Computed values

| compound | space group | case | method | remark | e²qQ/h (⁹¹Zr) [MHz] | ηQ |
|---|---|---|---|---|---|---|
| monoclinic ZrO₂ | P2₁/c | (Cl_{O} + Sc_{Zr}) complex, charge -1, spin 1/2, on the O site with 3 Zr at a mean 2.09 Å, about C1 symmetry, nucleus: Zr with 6 O at 2.11 to 2.28 Å and 1 Cl at 2.44 Å, with the most spin | HSE06 hybrid DFT | not checked against measurements | -21.3 | 0.25 |